First-principles data

Crystal & Symmetry & Functional & Result \\
\hline
C2H6O & Pc & r²SCAN+rVV10 & formation enthalpy -0.40 eV/atom \\
Ba2CuMn2F14 & C2/c & r²SCAN+U & closest Mn–F contact distance 1.77 Å; closest Cu–F contact distance 1.82 Å; closest Ba–F contact distance 2.58 Å \\
La11Pd4Ge6 & C2/m & r2SCAN meta-GGA & N(E_F) 0.54 per eV per atom \\
Sr5Ni2 & C2/c & r2SCAN meta-GGA & nickel 3d occupation number per atom 9.2; mean energy of the filled nickel 3d states measured from the Fermi level -1.19 eV \\